Calculated properties

Ir₂Zn₂Ga (#127) / LDA / density of states within about 0.4 eV of the Fermi level 0.288 states/eV per atom
TaTe5 (Cmcm) / r2SCAN+D3(BJ) / density of states within about 0.4 eV of the Fermi level 0.424 states/eV per atom
NaCl-type cerium monoxide, neutral vacancy on the Ce sublattice, 32-site supercell / PBEsol / density of states within about 0.4 eV of the Fermi level 2.361 states/eV per atom
HfPdGe (#186), As incorporated on the Ge sublattice, sublattice concentration 1/12 / r2SCAN / density of states within about 0.4 eV of the Fermi level 0.263 states/eV per atom
D019 Fe₃Ga / HSE06 / density of states within about 0.4 eV of the Fermi level 0.370 states/eV per atom / spin polarisation near the Fermi level -36.89 % / largest spin moment on one atom 2.990 μB [experiment: Fe3Ga (Fm-3m): ordered moment 1.5 μB (for Fe, 298 K, site A)]
Mg₁₅AgSi₈ (#8) / OFR2 / density of states within about 0.4 eV of the Fermi level 0.242 states/eV per atom
Ba2Pd4AuGe3 (P-4m2), neutral Ge vacancy (4-fold site), 30-atom cell / PBEsol / density of states within about 0.4 eV of the Fermi level 0.498 states/eV per atom
PuIr2Si2 (P4/nmm) / r2SCAN (remark: not the ground state) / density of states within about 0.4 eV of the Fermi level 0.847 states/eV per atom / spin polarisation near the Fermi level 48.21 % / largest spin moment on one atom 4.908 μB
CoAl₆Si₂ (#157), Ni incorporated on the Si sublattice, sublattice concentration 1/12 / r2SCAN / density of states within about 0.4 eV of the Fermi level 0.253 states/eV per atom
BaGaGe (#194) / LAK / density of states within about 0.4 eV of the Fermi level 0.412 states/eV per atom
Mg₃Y₃Ir₂Al (#157) / HSE06 / density of states within about 0.4 eV of the Fermi level 0.497 states/eV per atom
UNi₂P₂ (#139), neutral vacancy on the P sublattice, 25-site supercell / PBEsol / density of states within about 0.4 eV of the Fermi level 1.345 states/eV per atom / spin polarisation near the Fermi level 46.51 % / net spin moment of the cell 7.49 μB / largest spin moment on one atom 1.389 μB